4H-SiC (space group P63mc), interstitial Au, 4H polytype, charge +2, spin 1/2, about Cs symmetry, nucleus: C with 3 Si at 1.83 to 1.84 Å and 1 Au at 2.10 Å, with the most spin / hybrid DFT (HSE06) / principal ¹³C hyperfine coupling constant of smallest magnitude -5.35 MHz / principal ¹³C hyperfine coupling constant of intermediate magnitude -5.91 MHz / A(¹³C) principal value (largest in magnitude) 95.9 MHz / part of the ¹³C hyperfine constant a_iso due to core-electron spin polarization -39.8 MHz
BeO (wurtzite), Zn content 50% of cation sites, no applied stress, one quasirandom Be24Zn24O48 supercell, single-domain homogeneous reversal by way of the h-BN-type structure / r²SCAN+rVV10 (remark: not checked against measurements) / switching barrier Eb 245.0 meV per formula unit / reaction energy of polarization switching, E_final − E_initial, without dopant rearrangement 9.6 meV per formula unit
orthorhombic Pca2₁ Hf0.5Zr0.5O2, uniform cation-plane-crossing switching path through Pbcm (oxygen crosses), (101) film, ε_biax = -3%, one quasirandom Hf16Zr16O64 cell / r²SCAN+rVV10 (remark: not checked against measurements) / switching barrier Eb 110.6 meV per formula unit / Ps along c (ΔP/2) 64.9 μC cm⁻² / spontaneous polarization Ps perpendicular to the film plane 48.1 μC cm⁻²
amorphous InZnO_x (In/Zn = 1/2), Zn atom (with a share of the trapped electrons; neighbours O at 1.98, 2.03 and 2.04 Å; nearest metal Zn at 2.35 Å; 2.24 Å from the defect) at interstitial H (charge -1; as a hydroxyl; nearest metals Zn at 2.2 Å, In at 2.5 Å, Zn at 2.5 Å, Zn at 2.6 Å and Zn at 2.7 Å) / HSE06 on r²SCAN geometries (remark: such values missed their lab check; a learned potential made the glass; it may ionize in a larger cell; metals trap two of the electrons, and in HSE06 such forms are almost never as stable as charge +1; includes a lasting rearrangement of the glass) / ⁶⁷Zn C_Q -13.3 MHz / asymmetry parameter of the nuclear quadrupole interaction 0.80
solid In2(C6H12NO)2(Me)4 (C6H12NO has SMILES CC([O-])=NC(C)(C)C), molecular crystal, space group P-1, hypothetical packing copied from the Al analogue / rev-vdW-DF2 (remark: this method missed its lab check on differences between like compounds; melting and decomposition are ignored; this method overstates metal-organics' vapor pressures, on average over tenfold; this functional's sublimation energies depend on the pseudopotentials) / decadic logarithm of the saturation pressure p_sat in Pa at 25 °C -0.4
cubic Y2O3 (space group Ia-3), (Ge_Y–N_O) defect complex, charge +3, spin 1/2, on the Y site with 6 O at a mean 2.28 Å, about C1 symmetry, nucleus: O with 1 Ge at 1.93 Å and 3 Y at 2.35 to 2.40 Å, 2.93 Å from the atom with the most spin / PBEsol on HSE06 geometries / ¹⁷O hyperfine coupling (Axx + Ayy + Azz)/3 -3.97 MHz / anisotropic part b of the ¹⁷O hyperfine interaction (A∥ = a_iso + 2b) -2.82 MHz / oxygen-17 quadrupole coupling constant (QCC) -4.47 MHz / integrated spin magnetization in the atom's Voronoi volume 0.017 electrons
oxidation of the Ga–As bond in the GaAs cluster model Ga(OH)2(H2O)-AsH2 by HO2⁻ in water, microsolvated by 3 additional H2O, c(etchant) = 1 mol/L, oxidation in multiple steps / ωB97M-V/SMD//B3LYP-D4 (remark: this method missed its lab check; probably too high, as this functional overestimates saddles with a long O-O bond; the metal has fewer neighbors than in many solids, so may react far more easily than its film; the metal may hold too few waters; ωB97M-V's barriers on metals are below measured ones) / implicit-solvent correction to the activation free energy at 25 °C -14.1 kJ/mol / ZPE correction to the activation free energy at 25 °C -9.5 kJ/mol / thermal correction to ΔH‡ at 25 °C (ZPE not included) 0.7 kJ/mol / -TΔS term in the Gibbs free energy barrier at 25 °C -1.8 kJ/mol
diamond-cubic Ge (space group Fd-3m), S on Ge's site next to S on Ge's site, at the measured lattice, charge +2, D3d symmetry, atom: one of the defect's two S, with 3 Ge as neighbours / DFT (r2SCAN) / highest single-atom vibrational wavenumber with all other atoms frozen 269 cm^-1 / Einstein wavenumber along the intermediate principal axis (all other atoms fixed) 269 cm^-1 / ν̃_E (softest axis, all other atoms fixed) 193 cm^-1
the gas-phase oxidative addition CoCl2 + N2H4 → Co(NH2)2Cl2 / ωB97X-D3(BJ) (remark: a ground state's spin is unsure) / entropy of reaction at 298 K and 1 bar -118.8 J/(mol K) / vibrational zero-point term in ΔrH -14.1 kJ/mol
amorphous Ga-Zn oxide (Ga:Zn = 2:1), Zn atom (neighbours O at 1.87, 1.89 and 1.91 Å; nearest metal Ga at 2.91 Å; 3.47 Å from the defect) at an O vacancy (charge +2; the missing O was bonded to 3 Ga; nearest metals Ga at 1.9 Å, Ga at 1.9 Å, Ga at 2.1 Å, Ga at 3.2 Å and Zn at 3.5 Å) / HSE06 ΔSCF on r²SCAN geometries (remark: not checked against measurements; a learned potential made the glass; includes a lasting rearrangement of the glass; without the cell's charged background, about 0.2 eV higher per unit of positive charge) / ΔBE(Zn 2p) relative to the Zn mean in the defect-free film 0.72 eV
the product complex of the gas-phase protolysis Rh(EtCp)(CO)2 + HBr → RhBr(CO)2 + EtCpH, singlet; EtCpH: 1-ethylcyclopentadiene / ωB97M-V//ωB97X-D3(BJ) (remark: not checked against measurements) / H − H(separated reactants) at 298 K -44.2 kJ/mol
gaseous GeHI2, name: diiodogermyl radical / binary-encounter-Bethe (BEB) theory on G0W0 levels//ωB97X-D3(BJ) (remark: this method missed its lab check) / peak electron-impact TICS 15.6 Å²
MoN (space group Pnma), interstitial Br diffusion, Br sitting on an N site, N displaced, lowest-diffusivity direction, parallel to [001] / r²SCAN+rVV10 + harmonic transition-state theory on rescaled r²SCAN geometries and vibrations (remark: not checked against measurements; the small cell strains the interstitial, raising its energy; the small cell strains the saddle, raising its energy; the barrier along one axis is at rougher settings; one hop wasn't confirmed by a DFT saddle, so a barrier may be higher; a lower path may have been missed; most of the impurity would be trapped at vacancies, so a measured diffusivity would be lower) / common logarithm of the diffusion constant in m² s⁻¹ at 100 °C -74.8 / common logarithm of the diffusion constant in m² s⁻¹ at 400 °C -44.4 / common logarithm of the diffusion constant in m² s⁻¹ at 800 °C -30.4 / diffusion activation energy Q (from the slope of the Arrhenius plot at 400 °C) 5.03 eV / log10 of the diffusion pre-exponential factor D0 (m²/s) at 400 °C -6.8
GaSb (space group F-43m), one-dimensional strain normal to (100), laterally clamped / DFT (PBEsol) (remark: not checked against measurements) / theoretical strength σth without Poisson contraction (uniaxial strain, first Cauchy stress peak) 12.8 GPa / engineering strain corresponding to the ideal tensile strength 33 %
the reaction Si3H8* → SiH3SiH2SiH2* + H* on Si-terminated IrSi(011) (axes b < a < c) precovered with 2.5 CH2CHCH2 per nm², 1.57 nm² cell / optB88-vdW//rev-vdW-DF2 (remark: not checked against measurements; it may split as it lands; the layer rearranges into a higher form than its reference, and a lower one may exist; an adsorbate has partly split; an adsorbed state may be short-lived) / reaction energy with each species adsorbed separately -1.19 eV
α-quartz SiO2 (space group P3221), Mg on Si's site next to S on O's site, charge +1, spin 1/2, about C1 symmetry, nucleus: O with 2 Si at 1.61 to 1.64 Å, 3.01 Å from the atom with the most spin / r²SCAN on HSE06 geometries (remark: this charge is never the stable one) / oxygen-17 quadrupole coupling constant (QCC) -5.58 MHz / integrated spin magnetization in the atom's Voronoi volume 0.016 electrons
gas-phase ligand-exchange reaction Ni(CH3)Cl + Al(CH3)3 → Ni(CH3)2 + Al(CH3)2Cl / PBE0-D3(BJ)//ωB97X-D3(BJ) (remark: not checked against measurements; a ground state's spin is unsure) / molar reaction enthalpy ΔrH at T = 298 K -2.1 kJ/mol
interstitial F atom beneath the Rh(100) surface, 6 F* per cell, areal density 10.4 nm⁻², weakest-binding one moved to its minimum-energy site in the first 2.15 Å under the surface, other F* staying adsorbed / rev-vdW-DF2 (remark: metastable, as a structure with another adatom moved lies lower) / frozen-host frequency of the lowest-lying of the three vibrational modes of the fluorine atom 313 cm^-1 / second lowest of the three F normal-mode frequencies in a rigid host 407 cm^-1 / F vibrational frequency (highest of three modes, frozen lattice) 420 cm^-1
t-HfO2 (110) slab in vacuum (P42/nmc, 8 cation layers), indices defined for lattice constants 3.6, 3.6, 5.2 Å, nothing adsorbed / HSE06 on r²SCAN+rVV10 geometries (remark: this method missed its lab check; it may have no barrier to the lower form; only metastable; the k-mesh can miss a band edge) / E_vac − E_VBM(bulk) on the side with the higher vacuum level 8.94 eV / bulk-referenced ionization potential on the side with the lower vacuum level 8.85 eV
Si–C bond breaking by HF2⁻ ions in aqueous solution for SiF3–CH2OH, a cluster model of an unexposed or plasma-treated low-k dielectric film, 3 additional explicit H₂O, etchant at 1 mol L⁻¹, associative reaction path / r²SCAN-D4/SMD//B3LYP-D4 (remark: this method missed its lab check) / reactant-complex free energy at 25 °C, referenced to the free reactants 19.6 kJ/mol / free energy of intermediate 1 (adduct) at 25 °C with respect to the separated reactants -28.7 kJ/mol / relative Gibbs energy of TS2 (Si-F formation and H transfer, 25 °C, separated reactants = 0) -5.9 kJ/mol / Gibbs free energy of the second intermediate (adduct) relative to the separated reactants at 25 °C -17.3 kJ/mol / free-energy level of the third transition state relative to the separated reactants, Si-C bond scission with H transfer, 25 °C 66.0 kJ/mol / ΔGPC relative to isolated reactants (T = 25 °C) -135.7 kJ/mol
ordered Hf0.5Zr0.5O2 (space group Pc), (C_O–Ta_Hf) defect complex, ordered phase of the alloy, minimum-energy defect configuration at each q / DD-r²SCAN (remark: not checked against measurements) / lowest principal elastic dipole moment at charge -3 and EF = Ev (positive sign: defect expands the lattice) 6.6 eV / intermediate principal double-force moment of the defect (elastic dipole, positive = expansive), charge -3, Fermi level at the top of the valence band 13.9 eV / largest principal value of the elastic dipole tensor in charge state -3 with the Fermi level at the VBM (positive for lattice expansion) 24.1 eV
perovskite CaTiO3 with 4 K for Ca and 4 Nb for Ti in 8 formula units, one quasi-random cell, stress-free, space group P1, pseudocubic axes a ≤ b ≤ c / r²SCAN+rVV10 (remark: not checked against measurements; the perovskite cell's tilts and polarity may come from its cation order) / maximum deviation of the cell angles from 90° 0.2 degrees
amorphous GaZnO_x (Ga/Zn = 5/1), metal with a share of the trapped electrons at an O vacancy holding one H (charge -1; with two electrons trapped on metals) / HSE06 on r²SCAN geometries (remark: such values missed their lab check; a learned potential made the glass; some sites include a lasting rearrangement of the glass) / mean ⁷¹Ga NQCC magnitude C_Q, averaged over the 5 sites bonded to 4 O 20.9 MHz
HfSiO4 (space group I41/amd), Bi on Hf's site, net spin 0 μB at charge +1 and 1 μB at charge 0 / HISS / offset ΔQ of the potential energy curve minima for charge states +1 and 0 1.59 amu^½ Å / largest single-atom relaxation between charge states +1 and 0 0.10 Å
amorphous SiBCN with 8% H (modelled as Si28B24N54C8H10), reaction Si-C + CH3OH → Si-OCH3 + H-C of one molecule with one Si-C bond, at one 1.81 Å bond picked as typical, with the attacked Si bonded to 2 N and 2 C, and the leaving C to 2 B and 2 Si at angles of 81°, 104° and 132° to the bond / r²SCAN on r²SCAN+rVV10 geometries (remark: not checked against measurements; the glass is a bond-switching model; this glass's gap and easiest reactions may be those of defects) / reactant complex energy with respect to the isolated molecule and the empty glass -0.43 eV
GaN in the NaCl (B1) structure containing 8.33% chromium on the metal sites, stress-free, Ga44Cr4N48 SQS supercell, one configuration / r²SCAN+rVV10 (remark: not checked against measurements; an electronic state is unsure) / a 4.207 Å
isolated Nb adatom on Ru(0001) at an A step (square microfacet) / r²SCAN+rVV10 (remark: the slab's magnetism may be an artefact) / step attachment energy at the ascending step edge, relative to the terrace (negative if bound to the step) -1.160 eV
MgO, (Li_Mg–Ti_Mg) defect complex, charge 0, spin 1/2, about Cs symmetry, nucleus: Ti with 6 O at 1.97 to 2.13 Å, part of the defect and with the most spin / DD-PBE0 on HSE06 geometries (remark: not checked against measurements) / e²qQ/h of ⁴⁷Ti 36.6 MHz
the aqueous cleavage of the Sn-O bond of Sn(CH3)2(OH)-OSn(OH)2CH3 (a cluster model of a tin-oxo resist) by acid hydrolysis with H3O⁺, 3 further explicit waters, etchant at 1 mol/L, hydrolysis / LC-ωPBE-D3(BJ)/SMD//B3LYP-D4 (remark: this method missed its lab check; includes the metal's uptake of water; the metal may hold too few waters; forms with a further bridge, which can be much lower, were left out) / reactant-complex free energy at 25 °C, referenced to the free reactants -27.7 kJ/mol / ΔGPC relative to isolated reactants (T = 25 °C) -20.0 kJ/mol
m-ZrO2, Rh_Zr, charge +2, spin 3/2, about C1 symmetry, nucleus: O with 1 Rh at 1.91 Å and 2 Zr at 2.11 to 2.19 Å, 1.91 Å from the atom with the most spin, mean of 2 alike / r²SCAN on HSE06 geometries (remark: a lower, rearranged state exists) / oxygen-17 quadrupole coupling constant (QCC) -5.97 MHz / integrated spin magnetization in the atom's Voronoi volume 0.120 electrons
alpha-Al$_{2}$O$_{3}$ (space group No. 167), Al-site Bi, μ$_{tot}$(q = +1) = 1 μB, μ$_{tot}$(q = 0) = 0 μB / HISS (remark: such barriers missed their lab check, and real ones can be far lower) / classical hole capture barrier at charge 0 from the configuration coordinate diagram 1.09 eV / Marcus barrier height for hole trapping at the defect with charge 0 0.78 eV
Y atom occupying an W site in amorphous W50Si20N30, averaged over sites / RPBE on r²SCAN geometries (remark: not checked against measurements; a learned potential made the glass; the glass settled further at some sites) / E_f of the substitutional defect relative to bulk Y and bulk W -0.46 eV